Computed values

Compound  Space group  System  Theory  Remark  Result
ZnTe  F-43m  interstitial He at the coherent twin boundary on (111), a rotation twin, charge 0  HSE06 on r2SCAN geometries  not checked against measurements  defect–fault interaction energy at the energetically preferred fault site, negative if attractive -0.099 eV
GaN  P63mc  Bi on N's site at the I2 stacking fault on (0001), charge 0  HSE06 on r2SCAN geometries  not checked against measurements  segregation energy at the site closest to the fault plane (negative = bound) -0.158 eV
cubic Rh  Fm$\bar{3}$m  rhodium vacancy at the unstable stacking fault (USF) on (111) for a slip vector of 1/6[11$\bar{2}$]  PBEsol on r2SCAN geometries  not checked against measurements  segregation energy at the site closest to the fault plane (negative = bound) -0.162 eV
cubic Ru  Fm$\bar{3}$m  Hf substituting for Ru at an intrinsic stacking fault (ISF) on (111)  r2SCAN (VASP)  not checked against measurements  segregation energy at the site closest to the fault plane (negative = bound) 0.456 eV; minimum segregation energy among sites near the fault, negative if attractive -0.086 eV
Ni in place of one Si atom 3.1 Å below the Ni-terminated δ-Ni2Si(100) surface  -  axes b < a < c  rev-vdW-DF2  this method missed its lab check on pure metals  ΔE$_{seg}$ (this site minus the equivalent site at 3.5 Å depth) 0.28 eV
hexagonal SiC  P6$_{3}$mc  substitutional Al on the Si site at the (4,4) quadruple Shockley stacking fault on the (0001) plane, 4H polytype, Zhdanov stacking sequence running towards the silicon face, in the -1 charge state  PBEsol on rescaled r2SCAN geometries (VASP)  not checked against measurements; uncertain by about 0.01 eV from the potential step across the fault  segregation energy (on the site nearest the fault plane, negative if bound, from the bulk's hexagonal site, from the side of the polar fault on which the guest's energy is lower) 0.131 eV
hexagonal InN  P6$_{3}$mc  C_N at the (0001) I2 stacking fault, in the q = -1 charge state  PBEsol on r2SCAN geometries  not checked against measurements  dopant segregation energy at the site closest to the fault plane, taken from the side of the polar fault with the lower dopant energy, negative values meaning segregation is favored 0.062 eV; dopant segregation energy at the most favorable site near the fault, taken from the side of the polar fault with the lower dopant energy, negative values meaning segregation is favored -0.009 eV
cubic GaAs  F$\bar{4}$3m  Sb substituting for Ga at an intrinsic stacking fault (ISF) on (111), in the q = 0 charge state  HSE06 on r2SCAN geometries (VASP)  not checked against measurements  segregation energy at the site closest to the fault plane (negative = bound) -0.250 eV